Computed values

Crystal; Space group; Method; Result; observed
NaBiTe₂; No. 141; r2SCAN+rVV10; "ρ_calc 6.37 g/cm^3; ΔE vs. competing phases 49 meV per atom; cohesive energy per atom 2.77 eV/atom"; -
defect chalcopyrite CdGa2S4; I-4; r2SCAN; "ρ_calc 3.95 g/cm^3; ΔE vs. competing phases -30 meV per atom; cohesive energy per atom 3.50 eV/atom"; density = 4.03 g/cm³ (defect chalcopyrite)
Sc₅Ag₄Si₆; No. 71; r2SCAN; "ρ_calc 5.19 g/cm^3; ΔE vs. competing phases 58 meV per atom; cohesive energy per atom 4.49 eV/atom; DOS at the Fermi level 0.44 per eV per atom"; -
SbTe₂; No. 164; r2SCAN+D4; "ρ_calc 6.49 g/cm^3; ΔE vs. competing phases 68 meV per atom; DOS at the Fermi level 0.68 per eV per atom"; -
liberite (lithium beryllium silicate); -; r2SCAN; "ρ_calc 2.72 g/cm^3; ΔE vs. competing phases -36 meV per atom; cohesive energy per atom 5.70 eV/atom"; density = 2.69 g/cm³ (liberite)
Zr₂AsTe; No. 160; r2SCAN; "ρ_calc 7.08 g/cm^3; ΔE vs. competing phases 69 meV per atom; cohesive energy per atom 5.25 eV/atom; DOS at the Fermi level 0.58 per eV per atom"; -
Mo2AlC MAX phase; P63/mmc; r2SCAN; "ρ_calc 7.26 g/cm^3; ΔE vs. competing phases 65 meV per atom; cohesive energy per atom 5.79 eV/atom; DOS at the Fermi level 0.43 per eV per atom"; -
Ni₆Ge₂B; No. 189; r2SCAN; "ρ_calc 8.82 g/cm^3; ΔE vs. competing phases -5 meV per atom; cohesive energy per atom 4.93 eV/atom; DOS at the Fermi level 0.48 per eV per atom"; -
beta-digallium triselenide; No. 9; r2SCAN; "ρ_calc 4.95 g/cm^3; ΔE vs. competing phases -21 meV per atom; cohesive energy per atom 3.36 eV/atom"; Ga2Se3 (phase not stated): cohesive energy = 3.37 eV per atom (heats of formation)
SrRu₄Sb₁₂; No. 204; r2SCAN; "ρ_calc 7.91 g/cm^3; ΔE vs. competing phases -17 meV per atom; cohesive energy per atom 3.73 eV/atom; DOS at the Fermi level 0.44 per eV per atom"; -
CaAl₂SiN₄; No. 121; r2SCAN; "ρ_calc 3.32 g/cm^3; ΔE vs. competing phases 174 meV per atom; cohesive energy per atom 5.51 eV/atom"; -
BeGeP2; I-42d; r2SCAN; "ρ_calc 3.40 g/cm^3; ΔE vs. competing phases -40 meV per atom; cohesive energy per atom 3.95 eV/atom"; -
CuCdAlTe3; Cm; r2SCAN; "ρ_calc 5.44 g/cm^3; ΔE vs. competing phases 17 meV per atom; cohesive energy per atom 3.02 eV/atom"; -
C14 TaCr₂; -; r2SCAN; "ρ_calc 11.53 g/cm^3; ΔE vs. competing phases 72 meV per atom; cohesive energy per atom 4.91 eV/atom; DOS at the Fermi level 0.76 per eV per atom"; density = 11.2 g/cm³ (C14)
Nd2O2(CO3); Cmcm; r2SCAN; "ρ_calc 5.81 g/cm^3; ΔE vs. competing phases -54 meV per atom"; Nd2O2(CO3) (P63/mmc): density = 5890 kg/m³
Ba₂TeCl₂; No. 164; r2SCAN+rVV10; "ρ_calc 4.29 g/cm^3; ΔE vs. competing phases 18 meV per atom; cohesive energy per atom 4.56 eV/atom"; -